Simulation summary

* As3GaN4 (space group P3m1): PET-MAD-S 1.6 (machine-learned potential) energy of formation 0.41 eV per atom
* TaMo5N6 (space group Cm): DFT-PBE energy of formation -0.44 eV per atom
* MoSe2, 2D sheet: PET-MAD-S 1.6 (machine-learned potential) energy of formation -0.62 eV per atom
* ReMoWSe9 (space group P3m1): DFT-PBE energy of formation 0.20 eV per atom
* ordered In0.5Ga0.25Al0.25N (space group #156): WC (remark: doubtful: it includes the strain energy of another functional's geometry) energy of formation -0.43 eV per atom
* Ti3Mo3C2N4 (space group P3m1): DFT (LDA) energy of formation -1.06 eV per atom
* TiScIn2O6 (space group #87): DFT-r2SCAN (remark: doubtful: it includes the strain energy of another functional's geometry) energy of formation -2.42 eV per atom
* SiCO4 (space group #65): rev-vdW-DF2 energy of formation -1.07 eV per atom
* Ni2PdCo2Fe5 (space group #123): DFT-PBE energy of formation 0.02 eV per atom
* ScV2N2I (space group P-6m2): PET-MAD-S 1.6 (machine-learned potential) energy of formation -0.86 eV per atom
* Sn4InCuAu2 (space group #10): r2SCAN+D3(BJ) (remark: doubtful: it includes the strain energy of another functional's geometry) energy of formation -0.02 eV per atom
* A15-type V3Ge: DFT-PBEsol (remark: doubtful: it includes the strain energy of another functional's geometry) energy of formation -0.34 eV per atom [experiment: formation enthalpy -0.3659 eV/atom (cubic, 298 K)]
* HfSiCSn (space group #25): PET-OMAD-S (machine-learned potential) energy of formation 0.38 eV per atom
* Ag2Mg (space group #227): DFT-r2SCAN (remark: doubtful: it includes the strain energy of another functional's geometry) energy of formation -0.05 eV per atom
* AlCd2O4 (space group #227): SCAN (remark: doubtful: it includes the strain energy of another functional's geometry) energy of formation -1.71 eV per atom
* Zn2CuAuSi2 (space group #22): vdW-DF energy of formation 0.20 eV per atom